Simulation summary

| Formula | Space group | Method | net magnetization [μ_B/atom] |
|---|---|---|---|
| AgBaO3Zn | C2/m | DFT-r2SCAN | 0.00 |